According to r2SCAN, the (10-10) facet of ScTaN<sub>2</sub> in P6<sub>3</sub>/mmc, No. 194 has a vacuum work function of 3.36 eV.
According to r2SCAN, Hg<sub>2</sub>Cd<sub>3</sub>TeSe<sub>4</sub> in Imm2, No. 44 has an ε<sub>elec</sub> from r2SCAN of 9.61.
At the r2SCAN+rVV10 level, Cu<sub>3</sub>BSe<sub>4</sub> in I-42m, No. 121 shows a shear modulus of 28 GPa and a Young's modulus (Y) of 77 GPa.
At the r2SCAN level, the (11-1) facet of Ag<sub>8</sub>Ga<sub>7</sub>AlSe<sub>8</sub>S<sub>8</sub> in P1, No. 1 shows a surface energy of 0.40 J/m².
According to r2SCAN, the (10-10) facet of Sr<sub>3</sub>CrN<sub>3</sub> in P6<sub>3</sub>/m, No. 176 (spin polarization neglected) has a vacuum work function of 2.61 eV.
According to r2SCAN, Mg<sub>3</sub>Pd<sub>4</sub>Sb in R-3m, No. 166 has a B<sub>0</sub> of 112 GPa.
At the r2SCAN level, Sc<sub>4</sub>CS<sub>2</sub> in R-3m, No. 166 shows a shear modulus of 57 GPa and a Young's modulus (Y) of 143 GPa.
According to G0W0@r2SCAN (with r2SCAN's spin-orbit coupling added), Cs2Ag2TiTe4 in C222 has a smallest direct bandgap in single-shot GW (G₀W₀) with spin–orbit effects of 2.25 eV and a calculated G0W0+SOC direct–fundamental gap difference of 0.27 eV.
At the HSE06 level, CuIn<sub>2</sub>PS<sub>2</sub> in Cm, No. 8 shows a net magnetization of 0.00 μ_B/atom.
According to the RPA on formation and cohesion (on r2SCAN's orbitals), CsCl-type ZrOs has an E<sub>coh</sub> (RPA) of 7.89 eV/atom.
According to r2SCAN, the (210) facet of Sc<sub>6</sub>Pd<sub>7</sub>Al<sub>16</sub> in Fm-3m, No. 225 has a surface energy of 1.55 J/m².
At the r2SCAN+rVV10 level, Ca<sub>2</sub>CdSb<sub>2</sub> in Pnma, No. 62 shows a shear modulus of 26 GPa and a Young's modulus (Y) of 63 GPa.
At the the study of a defect (r2SCAN, against HSE06's band edges) level, Co<sub>B</sub> in MgB<sub>7</sub> in Imma, No. 74 shows an E<sub>f</sub>(defect) at E<sub>F</sub> = (E<sub>V</sub> + E<sub>C</sub>)/2 for the most favorable chemical potentials of 2.78 eV.
At the r2SCAN+rVV10 level, Sc<sub>3</sub>Ge<sub>4</sub> in Cmcm, No. 63 shows a net magnetization of 0.00 μ_B/atom.
At the r2SCAN level, Ne<sub>i</sub> in Nb<sub>2</sub>Be<sub>3</sub>Si in Fmmm, No. 69 shows a binding energy E<sub>b</sub> of one inserted Ne atom of -6.54 eV, a V(host + one Ne atom) − V(host) of 14.9 Å^3 and a change in total magnetic moment of the cell on adding one Ne atom of 0.00 μB.
According to r2SCAN, α-CuAlCl<sub>4</sub> has a B<sub>0</sub> of 15 GPa.
At the r2SCAN level, CeRhSi<sub>3</sub> in I4mm, No. 107 shows a B<sub>0</sub> of 121 GPa.
At the r2SCAN level, CaZn<sub>11</sub> in I4<sub>1</sub>/amd, No. 141 shows a V/N of 15.5 Å3/atom.
According to r2SCAN, the (151) facet of TiNb<sub>4</sub>C<sub>4</sub> in C2/m, No. 12 has a vacuum work function of 3.79 eV.
At the r2SCAN level, Li4OCl2 in I4/mmm shows a V/N of 13.2 Å3/atom.
At the r2SCAN level, La<sub>3</sub>Pd<sub>4</sub> in R-3, No. 148 shows an E<sub>f</sub> of -0.86 eV/atom.
According to r2SCAN+rVV10, the (20-1) facet of In<sub>2</sub>ZrSe<sub>3</sub> in P2<sub>1</sub>/m, No. 11 has a surface energy of 0.25 J/m².
According to HSE06, In<sub>7</sub>RuV<sub>8</sub>O<sub>32</sub> in C2/m, No. 12 has a calculated E<sub>gap</sub> of 2.16 eV.
At the r2SCAN level, B<sub>i</sub> in CaNbB<sub>4</sub> in P6/mmm, No. 191 shows a binding energy E<sub>b</sub> of one inserted B atom of -3.54 eV, a V(host + one B atom) − V(host) of 8.2 Å^3 and a change in total magnetic moment of the cell on adding one B atom of 0.00 μB.
At the the study of doping limits (r2SCAN+rVV10, against HSE06's band edges) level, Ta<sub>3</sub>TeI<sub>6</sub>Br in Cm, No. 8 shows a lowest Fermi level attainable by p-type doping, referenced to the VBM of -0.08 eV and an n-type pinning energy below the CBM of -0.07 eV.
At the r2SCAN level, Er<sub>6</sub>InGa<sub>2</sub> in Immm, No. 71 shows an E<sub>f</sub> of -0.53 eV/atom.
At the the study of doping limits (r2SCAN, against HSE06's band edges) level, AgAlTeS in Cc, No. 9 shows an n-type pinning energy below the CBM of 1.05 eV and a lowest Fermi level attainable by p-type doping, referenced to the VBM of 0.09 eV.
At the r2SCAN+rVV10 level, the (100) facet of CaHg<sub>3</sub>Se<sub>4</sub> in P-43m, No. 215 shows a surface energy of 0.22 J/m².
According to r2SCAN, Ni3SiB in C2/m has a B<sub>0</sub> of 213 GPa.
At the r2SCAN level, RhSbSe in P213 shows a V/N of 20.1 Å3/atom.
At the r2SCAN level, interstitial F in PtN2 in Pa-3 shows a binding energy E<sub>b</sub> of one inserted F atom of -5.30 eV, a V(host + one F atom) − V(host) of 15.4 Å^3 and a change in total magnetic moment of the cell on adding one F atom of 1 μB.
According to r2SCAN, TiMoRe2 in Fm-3m has an E<sub>f</sub> of -0.34 eV/atom.